Compound	Symmetry	Case	Method	Remark	Computed band gap [eV]
SnGeS3	-	sheet, +3% biaxial strain in its plane	PBEsol	-	1.67
YScTl2Se4	P1	-	HSE06	doubtful: the k-points may have missed a band edge, or a crossing of bands	1.47
Gd2CoAl4Si2	I4/mmm	-	r²SCAN	-	0.00
TiPd2Ag4	C2/m	under 20 GPa pressure	WC	-	0.00
Ge2Cd2STe3	P4/mmm	-	SCAN	-	0.00
YZnPb	P63/mmc	-2.25% biaxial strain in (11-20), no Poisson relaxation	HSE06	-	0.00
PbLaAlS4	P21/m	-	HSE06	-	2.94
ZrVS2Se2	P-3m1	(0001)-plane biaxial strain: +2%	LDA	-	0.00